Simulation summary

We ran PBEsol+DMFT on the (001) surface of cotunnite-type MnF2 in Pnma (10.3 Å film) (remark: not the ground state) and found that its long-time d-shell moment in the paramagnet (maximum over sites) is 4.923 Bohr magnetons and its max. d-shell μ_inst is 4.930 Bohr magnetons.

We ran RS-DDH on a neutral Zr vacancy (site 2 of 2) in Zr3WN6 in Cmc21 (40-atom cell) and found that its calculated maximum gap around the Fermi energy is 1.476 eV and its calculated E_LUMO − E_HOMO is 1.476 eV.